Computed values

CN⁺ + Cl + 2e⁻ channel in electron ionization of gaseous ClCN, parent molecule: cyanogen chloride / B2GP-PLYP-D3(BJ)//ωB97X-D3(BJ) (remark: this method's mean absolute error is over its lab check's limit) / 0 K thermochemical threshold energy 18.49 eV
F adatom layer on the Si-terminated (111) face of C54-type TiSi$_{2}$, simulation cell of 1.36 nm² in the surface plane / rev-vdW-DF2 / work function Φ at 0.7 nm⁻² 4.95 eV / mean Bader partial charge summed over each adsorbate, at 0.7 adsorbates per square nanometer -0.87 e
a-InGaZnO$_{4}$, Ga atom (neighbours O at 1.80, 1.87, 1.87 and 1.90 Å; nearest metal In at 3.03 Å; 4.41 Å from the defect) at an O vacancy (charge +1; the missing O was bonded to 2 Ga and 1 Zn; nearest metals Ga at 1.1 Å, Zn at 2.1 Å, Ga at 2.8 Å, Ga at 3.0 Å and Ga at 3.2 Å) / HSE06 on r²SCAN geometries (remark: a learned potential made the glass; this form is never the stable one in HSE06) / N$_{s}$↑ − N$_{s}$↓ in the atom's PAW sphere 0.003 electrons / α minus β p-electron population in the atom's PAW sphere 0.003 electrons / d-orbital spin population in the atom's PAW sphere 0.001 electrons
amorphous HfO$_{2}$ (6.7 OH/nm²) after dissociative adsorption of MoF$_{6}$ to MoF$_{5}$* and F* (one surface O transferred to Mo in the relaxed product), H2 adsorbed, lateral cell area: 1.19 nm² / transition-state theory on r²SCAN+rVV10 (remark: not checked against measurements; one patch of a glass that a learned potential made; the precursor's own reaction is doubtful) / log10(k$_{des}$/s⁻¹) for molecular desorption at 350 °C 13.1 / log10(k$_{des}$/s⁻¹) for molecular desorption at 450 °C 13.0
elementary step CH$_{3}$C(O)$_{2}$CC(CH$_{2}$)O* + * → CH$_{3}$C(O)O* + CH$_{2}$C(C)O* on Mo(111) / harmonic transition-state theory on r²SCAN+rVV10//rev-vdW-DF2 (remark: the same calculation in rev-vdW-DF2 missed its lab check on barriers) / log10 k$_{fwd}$ (s⁻¹) at 200 °C 7.7 / log10 k$_{fwd}$ (s⁻¹) at 300 °C 8.8 / log10 k$_{fwd}$ (s⁻¹) at 400 °C 9.5 / log10 k$_{b}$ (s⁻¹ per site, unit coverages) at 300 °C 1.3
diamond cubic Si [Fd-3m], Zn on Si's site next to interstitial F, charge 0, spin 1/2, about Cs symmetry, nucleus: Si with 4 Si at 2.35 to 2.36 Å, 5.77 Å from the atom with the most spin / HSE (remark: the isotropic part lacks core polarization) / weakest principal silicon-29 hyperfine coupling -8.03 MHz / intermediate-magnitude principal value of the ²⁹Si hyperfine tensor -8.58 MHz / ²⁹Si HF tensor principal value A$_{ii}$ (largest in magnitude) -14.7 MHz
H interstitial in 1:2:1 (In:Ga:Zn) amorphous In-Ga-Zn oxide, 171-atom supercell, sample 4, E$_{F}$ at the CBM, referenced to ½H$_{2}$ / HSE06 (relaxed in HSE06) (remark: a learned potential made the glass; not checked against measurements; includes a lasting rearrangement of the glass) / most-stable-site formation energy (charge -1, OH plus two adjacent trapped electrons) 0.44 eV
one Zn atom on defect-free freestanding single-layer 1T-PtSe$_{2}$ / RPBE on r²SCAN+rVV10 geometries (remark: the same calculation in r2SCAN+rVV10 missed its lab check; may not be converged) / binding strength at the deepest site, measured from the isolated atom (positive if bound) 0.03 eV / energy at the top of the pass-through barrier, relative to the atom far from the sheet 2.26 eV
(Pb, Ta) co-doped rutile TiO$_{2}$ with 1 Pb and 2 Ta on Ti sites in 8 formula units, single-domain Cm phase, lowest-energy configuration sampled, clamped at its stress-free lattice, 0 K, parent rutile axes ordered a ≤ b / LDA (remark: the same calculation in r2SCAN+rVV10 missed its lab check; the cell is polar, so this may be a frozen ferroelectric's response; undoped rutile TiO2 comes out much too soft) / avg. static dielectric constant κ 34.8 / total (electronic + ionic) dielectric constant along a 30.9 / static relative permittivity along the b axis 30.9 / static k value in the c direction 42.8
bare (0001) face of ruthenium, inhibitor layer of isopropanol (bound by iPrOH → C3H7O* + ½ H2), grafting density 0.6 molecules/nm², 1.57 nm² simulation cell / r²SCAN+rVV10 / van der Waals surface coverage 0.15 / largest gap diameter 9.8 Å / average layer height above the surface, taken at the molecules' uppermost atoms 4.5 Å
elementary step SiClF$_{3}$* + * → SiClF$_{2}$* + F* on TaSi$_{2}$(10$\bar{1}$2) with Si termination / r²SCAN+rVV10//rev-vdW-DF2 (remark: the same calculation in rev-vdW-DF2 missed its lab check; the saddle is mainly another motion than the bond's breaking) / energy barrier for the surface reaction from the adsorbed initial state 0.66 eV / TS energy vs. gas-phase reactant 0.35 eV
the reaction AlFI2* → AlI2* + F* on Al/Rh-terminated RhAl(110) / rev-vdW-DF2 (remark: this method missed its lab check; only an estimate, as no saddle converged) / TS energy vs. gas-phase reactant -1.79 eV